Simulation summary

compound  case  functional  remark  result
aqueous cleavage of the Si-N bond of Si(SiH3)2(NH2)-NHSiH3 (a cluster model of silicon-rich nitride) by water  3 further explicit waters, in pure water, associative path  PBE0-D3(BJ)/SMD//B3LYP-D4  this method missed its lab check  ΔG(separated reactants → reactant complex) at 25 °C 10.4 kJ/mol; ΔG at 25 °C from the separated reactants to the first transition state (Si–O bond formation with hydrogen transfer) 70.7 kJ/mol; ΔG(INT1, adduct) at 25 °C relative to separated reactants 7.6 kJ/mol; ΔG(separated reactants → TS2) at 25 °C with 2 H transfers in TS2 69.2 kJ/mol; Gibbs free energy change from the separated reactants to the second intermediate, an adduct, at 25 °C 34.3 kJ/mol; G_rel of the 3rd TS (Si–N bond scission with H transfer, T = 25 °C, zero at isolated reactants) 51.1 kJ/mol
hydroxylated α-Al₂O₃(0001) termination with 15.3 μ-OH/nm²  C atom (in a molecule with no bond to the surface; bonded to 3 H and Si; one of 6 alike) of intact adsorbed SiMe3(NHSiMe3), coverage 0.73 per nm²  r²SCAN ΔSCF on r²SCAN+rVV10 geometries  its lab check passed, but had no case like this  C 1s BE (vs. E_vac of the adsorbate-free surface, one-point calibration to experiment) 288.45 eV